Formula	Case	Theory	Remark	Result
dissociation of adsorbed CH3OH into adsorbed CH2OH and H on Cl-precovered Rh(111) (6.0 Cl atoms per nm²)	1.01 nm² surface supercell	harmonic transition-state theory on optB88-vdW//rev-vdW-DF2	the same calculation in rev-vdW-DF2 missed its lab check on clean surfaces' barriers; any barrier to entering the layer is left out	log10(sr) at 300 °C, with sr the reactive sticking coefficient without blocking by the layer -4.2
B at the (20-21)[1-210] symmetric tilt grain boundary of hcp Ru	one segregated atom for every 0.72 nm² of boundary	RPBE	only its sign in r2SCAN was checked against measurements	free-surface minus interface segregation energy per solute atom (Rice-Wang, negative = embrittling), with the most stable site on either fracture surface -0.44 eV
PO adsorbed on the Si-terminated NbSi2(10-12) surface	-	r2SCAN+rVV10//rev-vdW-DF2	the same calculation in rev-vdW-DF2 missed its lab check; some starts fell apart, so it may be short-lived	formation energy taking H2O(g), PH3(g) and H2(g) as reference states -1.20 eV
aqueous cleavage of the Si-N bond of Si(OPO(OH)2)(OH)2-NHSiH3 (a cluster model of nitride in phosphoric acid) by acid hydrolysis with H3O⁺	1 M etchant, 3 more waters treated explicitly, associative channel	ωB97M-V/SMD//B3LYP-D4	this method missed its lab check; ωB97M-V's Si-N barriers are far below those from measured etch rates	gas-phase electronic contribution to the activation free energy at 25 °C -58.7 kJ/mol; continuum solvation component of the Gibbs free energy barrier at 25 °C 0.3 kJ/mol; zero-point component ΔE_ZPE of the Gibbs activation energy at 25 °C 19.1 kJ/mol; thermal enthalpy term ΔH‡_therm of the Gibbs energy of activation at 25 °C -6.2 kJ/mol; ΔG‡ − ΔH‡ at 25 °C (entropic term, −TΔS‡) 68.5 kJ/mol
T-phase (P42/nmc) Hf0.5Zr0.5O2 (101) film with 5 layers of metal ions and vacuum on both sides	bare slab biaxially strained by -3%, Hf and Zr on alternating cation planes, indices based on a 3.6 × 3.6 × 5.2 Å unit cell	r2SCAN+rVV10	not checked against measurements; the k-mesh can miss a band edge	ionization energy I at the face with positive polarization charge 6.90 eV; ionization potential (IP) of the negative polar face 7.45 eV; electron affinity (positive polarization face) 2.67 eV; electron affinity (EA) on the face with negative polarisation charge 3.23 eV; calculated band gap (counting any surface states) 4.22 eV
otherwise H-terminated Si(001)-(2×1) with rebonded SB steps	reaction Si2H6(g) → SiH3* + SiH3* (dissociative adsorption) at two neighbouring rebonded atoms at a step's foot (bare Si and bare Si), surface cell area 4.73 nm²	transition-state theory on r2SCAN+rVV10	this method missed its lab check on barriers	log rate (base 10, s⁻¹ per free site) with the gas at 1 Torr as the initial state, at 400 °C 2.6; log rate (base 10, s⁻¹ per free site) with the gas at 1 Torr as the initial state, at 600 °C 2.5; log rate (base 10, s⁻¹ per free site) with the gas at 1 Torr as the initial state, at 800 °C 2.6; log rate (base 10, s⁻¹ per free site) with the gas at 1 Torr as the initial state, at 1000 °C 2.6; log10 of the rate constant in s⁻¹ from the adsorbed state at 400 °C 9.9; log10 of the rate constant in s⁻¹ from the adsorbed state at 600 °C 10.3
bare Pt(111) vs. a-SiO2 (4.1 OH/nm²)	initial uptake of (1-ethyl-1,4-cyclohexadiene)(ethylbenzene)ruthenium with no inhibitor, precursor pressure at the surface 10 Pa	transition-state theory on r2SCAN+rVV10 (no better than guessing on published processes)	this method missed its lab check on sticking probabilities; first steps on ideal surfaces, not a film's selectivity; one patch of a glass that a learned potential made; the limits are for a further step that takes 1 s or no time; the reference surface relaxed to a lower form; the slab has a lower form; this approach missed its lab check on selectivity; uptake on Pt(111) may be too high; uptake on SiO2 is rough	lower estimate of log10 of the relative uptake rate, Pt(111) vs. SiO2, at T = 150 °C 0.0; lower estimate of log10 of the relative uptake rate, Pt(111) vs. SiO2, at T = 250 °C 0.2; lower estimate of log10 of the relative uptake rate, Pt(111) vs. SiO2, at T = 350 °C 0.9; upper limit of the common logarithm of the uptake rate on Pt(111) divided by that on SiO2, 150 °C 4.4; upper limit of the common logarithm of the uptake rate on Pt(111) divided by that on SiO2, 250 °C 7.4; upper limit of the common logarithm of the uptake rate on Pt(111) divided by that on SiO2, 350 °C 8.5
single fluorine atom substituted into the molybdenum lattice 1.4 Å beneath the (100) face	fluorine relaxes away from the ideal site	BEEF-vdW on rescaled rev-vdW-DF2 geometries	the same calculation in rev-vdW-DF2 missed its lab check on pure metals; metastable, as a structure with a displaced host atom lies over 1 eV lower	formation energy of substitutional F on the Mo site relative to HF(g) − 1/2 H2(g) and Mo(s) 3.55 eV; energy of segregation from the corresponding site 4.6 Å deep to this site (negative if favorable) -0.64 eV